Calculated properties

orthorhombic SnBa2O4 [Pbam, No. 55] by r2SCAN+rVV10 → directional harmonic mean hole mass ⟨1/mh*⟩⁻¹ 1.676 m₀
Ir4Bi4TeSe3 [R3] by DFT (PBEsol) → directional harmonic mean hole mass ⟨1/mh*⟩⁻¹ 0.299 m₀, Hill-averaged shear modulus GH 71.59 GPa, E_Hill 181.8 GPa, single-crystal elastic constant C11 227.1 GPa, single-crystal elastic constant C12 86.19 GPa
tetragonal GaCdZnNaO4 [I-4, No. 82] by r2SCAN+rVV10 (remark: doubtful: it relaxed to a cell whose proportions differ from the given one's by over 8%) → directional harmonic mean hole mass ⟨1/mh*⟩⁻¹ 0.687 m₀
cubic CdMg3O4 [P-43m, No. 215] by vdW-DF3-opt1 → directional harmonic mean hole mass ⟨1/mh*⟩⁻¹ 1.471 m₀, Hill-averaged shear modulus GH 37.26 GPa, E_Hill 101.0 GPa, single-crystal elastic constant C11 139.1 GPa, single-crystal elastic constant C12 104.1 GPa
monoclinic Pb2Rb2S3 [C2/m, No. 12] by r2SCAN+SOC (remark: doubtful) → directional harmonic mean hole mass ⟨1/mh*⟩⁻¹ 1.756 m₀
triclinic BiInRb2IBr5 [P1, No. 1] by r2SCAN meta-GGA → directional harmonic mean hole mass ⟨1/mh*⟩⁻¹ 0.241 m₀, Hill-averaged shear modulus GH 4.16 GPa, E_Hill 11.31 GPa, Poisson's ratio νH in the Hill approximation 0.360, longitudinal wave velocity of the polycrystalline aggregate 2.156 km/s
rhombohedral LiBrF6 [R-3m, No. 166] by r2SCAN meta-GGA (remark: doubtful: two programs disagree under PBEsol) → directional harmonic mean hole mass ⟨1/mh*⟩⁻¹ 1.344 m₀
rhombohedral Zn4PbS2Se3 [R3m, No. 160] by r2SCAN meta-GGA → directional harmonic mean hole mass ⟨1/mh*⟩⁻¹ 0.424 m₀
cubic TlIrNbLi [F-43m, No. 216] by r2SCAN meta-GGA → directional harmonic mean hole mass ⟨1/mh*⟩⁻¹ 0.288 m₀
cubic BiAuCaSr [F-43m, No. 216] by DFT (PBEsol) (remark: doubtful: the gap is so narrow that the bands may be inverted) → directional harmonic mean hole mass ⟨1/mh*⟩⁻¹ 0.136 m₀
monoclinic ScLuCF2 [C2/m, No. 12] by r2SCAN+SOC (remark: doubtful) → directional harmonic mean hole mass ⟨1/mh*⟩⁻¹ 0.882 m₀
GaAl4P5 [I-4] by DFT (PBEsol) → directional harmonic mean hole mass ⟨1/mh*⟩⁻¹ 0.318 m₀, Hill-averaged shear modulus GH 47.05 GPa, E_Hill 119.5 GPa, single-crystal elastic constant C11 139.6 GPa, single-crystal elastic constant C12 54.86 GPa
Cd3Zn3S2Se4 [P3m1] by r2SCAN+D3(BJ)-ATM → directional harmonic mean hole mass ⟨1/mh*⟩⁻¹ 0.373 m₀
rhombohedral CaNa4Sb2 [R-3m, No. 166] by DFT (PBEsol) → directional harmonic mean hole mass ⟨1/mh*⟩⁻¹ 0.455 m₀, Hill-averaged shear modulus GH 14.45 GPa, E_Hill 36.51 GPa, single-crystal elastic constant C11 50.75 GPa, single-crystal elastic constant C12 24.51 GPa
BaSrSe2O6 [R-3] by DFT (PBEsol) → directional harmonic mean hole mass ⟨1/mh*⟩⁻¹ 2.238 m₀, Hill-averaged shear modulus GH 20.85 GPa, E_Hill 54.83 GPa, single-crystal elastic constant C11 103.3 GPa, single-crystal elastic constant C12 48.37 GPa
monoclinic TlNa2KBr2Cl2 [P2/m, No. 10] by r2SCAN meta-GGA (remark: doubtful) → directional harmonic mean hole mass ⟨1/mh*⟩⁻¹ 1.233 m₀
hexagonal YHBr2 [P6_3/mmc, No. 194] by LDA+U → directional harmonic mean hole mass ⟨1/mh*⟩⁻¹ 1.048 m₀
orthorhombic Zn2HgS2Se [Imm2, No. 44] by GLLB-SC → directional harmonic mean hole mass ⟨1/mh*⟩⁻¹ 0.289 m₀
monoclinic Ta2AlLaO8 [P2/m, No. 10] by HLE17 → directional harmonic mean hole mass ⟨1/mh*⟩⁻¹ 2.884 m₀
tetragonal InCsSe2 [I-4m2, No. 119] by SG4 → directional harmonic mean hole mass ⟨1/mh*⟩⁻¹ 0.996 m₀, Hill-averaged shear modulus GH 15.73 GPa, E_Hill 39.76 GPa, single-crystal elastic constant C11 61.86 GPa, single-crystal elastic constant C12 7.44 GPa
K3MgCdBiO6 [C2] by r2SCAN+rVV10 (remark: doubtful) → directional harmonic mean hole mass ⟨1/mh*⟩⁻¹ 2.089 m₀
triclinic MgAgKSeS [P-1, No. 2] by SOGGA → directional harmonic mean hole mass ⟨1/mh*⟩⁻¹ 0.643 m₀
monoclinic PtSr2TeO6 [C2/m, No. 12] by r2SCAN meta-GGA (remark: doubtful: two programs disagree under PBEsol) → directional harmonic mean hole mass ⟨1/mh*⟩⁻¹ 2.946 m₀
trigonal Ga2CdSiO6 [P-3m1, No. 164] by r2SCAN+D3(BJ) → directional harmonic mean hole mass ⟨1/mh*⟩⁻¹ 1.297 m₀
triclinic GaAlAg2S3Te [P1, No. 1] by DFT (PBEsol) → directional harmonic mean hole mass ⟨1/mh*⟩⁻¹ 0.353 m₀, Hill-averaged shear modulus GH 18.94 GPa, E_Hill 51.50 GPa, highest zone-center phonon frequency of the computed cell 415.6 1/cm, ΔE_mix vs. C2 Ag2Al2S3Te and C2 Ag2Ga2S3Te 0.762 meV per atom, Poisson's ratio νH in the Hill approximation 0.359
trigonal MgCd3Se2Te2 [P3m1, No. 156] by GLLB-SC → directional harmonic mean hole mass ⟨1/mh*⟩⁻¹ 0.335 m₀
In3Ga2Al2N7 [I-4m2] by r2SCAN meta-GGA → directional harmonic mean hole mass ⟨1/mh*⟩⁻¹ 0.424 m₀
orthorhombic PbMgAsP [I2_12_12_1, No. 24] by r2SCAN meta-GGA → directional harmonic mean hole mass ⟨1/mh*⟩⁻¹ 0.143 m₀
rhombohedral Al4InPAs4 [R3m, No. 160] by DFT (PBEsol) → directional harmonic mean hole mass ⟨1/mh*⟩⁻¹ 0.240 m₀, Hill-averaged shear modulus GH 37.21 GPa, E_Hill 95.00 GPa, single-crystal elastic constant C11 127.4 GPa, single-crystal elastic constant C12 45.82 GPa
orthorhombic HfAgYS4 [Imma, No. 74] by r2SCAN meta-GGA → directional harmonic mean hole mass ⟨1/mh*⟩⁻¹ 0.439 m₀
LaFBrI [R3m] by r2SCAN+D3(BJ) (remark: doubtful) → directional harmonic mean hole mass ⟨1/mh*⟩⁻¹ 0.902 m₀
monoclinic Ba5Sb2P2 [Cc, No. 9] by r2SCAN meta-GGA → directional harmonic mean hole mass ⟨1/mh*⟩⁻¹ 0.680 m₀, highest zone-center phonon frequency of the computed cell 268.2 1/cm, ΔE_mix vs. Cmce Ba5P4 and Cmce Ba5Sb4 31.84 meV per atom